Calculated properties

We ran HSE06-D3(BJ)//r2SCAN+rVV10 on the etch step CHF3(g) → CF2 (on 1 C and 1 Si) + F (on 1 Si) + H (on 1 C) (CHF3 breaking its C-F bond) on clean 4H-SiC(11$\bar{2}$0) (1.07 nm² cell) (remark: not checked against measurements) and found that its energy of adsorption before the reaction step (negative if bound) is -0.40 eV and its reaction energy from the separated reactants to the product is -3.08 eV.
When the ligand transfer F* + Al(CH3)3 → CH3* + AlF(CH3)2, which hands CH3 to a top Hf atom (originally bonded to 6 F; already with 2 CH3 in place of as many F) on (100)-oriented HfF$_{4}$ surface (1.52 nm² cell) is calculated with ωB97M-V//r2SCAN+rVV10 (remark: not checked against measurements), the energy of adsorption before the reaction step (negative if bound) is -1.38 eV and the reaction energy with the surface in its lowest-energy configuration found, separated reactants to separated products is 0.97 eV.
When the reaction AlMe3 → AlMe2* + Me* (dissociative adsorption) on monolayer MoS2, with one top S in 16 missing (1.40 nm² cell) is calculated with r2SCAN+rVV10 (remark: not checked against measurements), the energy of adsorption before reaction, with negative values for bound states is -0.65 eV and the ΔE$_{rxn}$ from the separated reactants to the product, at the most favourable site found is 0.38 eV.
We ran RPBE//r2SCAN+rVV10 on the reaction Ga(CH3)3(g) → Ga(CH3)2* + CH3* (dissociative adsorption; Ga(CH3)2 goes to the N atom and CH3 to the Ga atom) at two bonded surface atoms (bare Ga and bare N) on clean GaN(10$\bar{1}$0) surface under −1.5% in-plane strain (1.28 nm² cell) (remark: not checked against measurements) and found that its energy of adsorption before reaction, with negative values for bound states is -0.21 eV and its reaction energy relative to the separated reactants is -1.21 eV.
We ran HSE06-D3(BJ)//r2SCAN+rVV10 on the etch step (*Ge)(*Si)(*SiH)GeH + HF(g) → (*Ge)(*Si)GeHF + *SiH2 (HF breaking the Ge-Si dimer bond) on (100) surface of Si$_{0.5}$Ge$_{0.5}$ in the 2×1 reconstruction with one H at each end of every dimer (at the Ge that starts bonded to H at 1.54, Si at 2.40, Si at 2.46 and Ge at 2.44 Å, whose 2.46 Å bond breaks, 1.22 nm² cell) (remark: not checked against measurements; one random arrangement of the alloy) and found that its energy change on adsorption of the intact reactant (negative if bound) is -0.19 eV and its reaction energy from separated reactants to product is -0.34 eV.
We ran rev-vdW-DF2//r2SCAN+rVV10 on the etch step (*Si)3SiBr + MeOH(g) → (*Si)3Si(OCH3) + HBr(g) (MeOH replacing Br) on Si(111) with a monolayer of Br (one on each outermost Si atom) (1.15 nm² cell) (remark: not checked against measurements) and found that its energy change on adsorption of the intact reactant (negative if bound) is -0.22 eV, its E(separated products) − E(separated reactants) is 0.09 eV, its energy of reaction from infinitely separated reactants to surface-bound products prior to desorption is -0.12 eV and its energy required to desorb the volatile reaction product is 0.21 eV.
We ran ωB97M-V//r2SCAN+rVV10 on the ligand transfer F* + Al(CH3)3 → CH3* + AlF(CH3)2, which hands CH3 to a top Sc atom (originally bonded to 5 F) on ScF$_{3}$(100) (5-fold-coordinated site) (1.62 nm² cell) (remark: not checked against measurements) and found that its energy of adsorption before the reaction step (negative if bound) is -1.90 eV and its E$_{rxn}$, isolated reactants to isolated products is 0.65 eV.
When the reaction GeCl2(g) + Cl* → GeCl3* (insertion in a surface bond) at a surface Sn atom next to Ge on Cl/Ge(001)-(2×1) (2.56 nm² cell) is calculated with ωB97M-V//r2SCAN+rVV10 (remark: not checked against measurements), the energy of adsorption before reaction, with negative values for bound states is -0.43 eV and the reaction energy relative to the separated reactants is -0.71 eV.
When the reaction OH* + aniline → NHPh* + H2O (surface group's replacement) on hydroxylated (0001) slab of hexagonal La$_{2}$O$_{3}$ bearing 10.0 OH per square nanometer of surface (1.20 nm² cell) is calculated with rev-vdW-DF2//r2SCAN+rVV10 (remark: not checked against measurements; a more strongly bound state lies off this path), the energy of adsorption before reaction, with negative values for bound states is -0.79 eV.
We ran RPBE//r2SCAN+rVV10 on the etch step (*Ge)2(*GeH)GeCl + HCl(g) → (*Ge)(*GeH)GeCl2 + *GeH (HCl breaking the Ge-Ge back bond) on H-terminated Ge(100)-(2×1) (one H per dimer atom) (1.28 nm² cell) (remark: not checked against measurements) and found that its energy change on adsorption of the intact reactant (negative if bound) is 0.12 eV and its reaction energy from separated reactants to product is 0.62 eV.
We ran HSE06-D3(BJ)//r2SCAN+rVV10 on the etch step CF4(g) → CF3 (near the surface, with no covalent bond to it) + F (on 1 Ga) (CF4 breaking its C-F bond) on bare GaP(110) surface (1.25 nm² cell) (remark: not checked against measurements) and found that its energy of adsorption before the reaction step (negative if bound) is -0.18 eV and its net energy change ΔE from infinitely separated reactants to the lowest-energy product structure found for the same dissociation (whether or not bonded as in the equation) is -0.51 eV.
We ran HSE06-D3(BJ)//r2SCAN+rVV10 on the etch step (*O)SiF3 + HF(g) → *OH + SiF4(g) (HF breaking the last Si-O back bond; once the site has reacted with 2 HF) on SiO$_{2}$ (amorphous, F coverage 4.1 nm⁻²) (at the Si that starts bonded to F at 1.56, F at 1.57, F at 1.57 and O at 1.60 Å, whose 1.60 Å bond breaks, 1.45 nm² cell) (remark: not checked against measurements; one patch of a glass that a learned potential made; one site of one small amorphous model; the surface is metastable, as it has a lower form) and found that its energy change on adsorption of the intact reactant (negative if bound) is -0.35 eV, its E(separated products) − E(separated reactants) is 0.03 eV, its energy of reaction from infinitely separated reactants to surface-bound products prior to desorption is -0.31 eV and its energy required to desorb the volatile reaction product is 0.34 eV.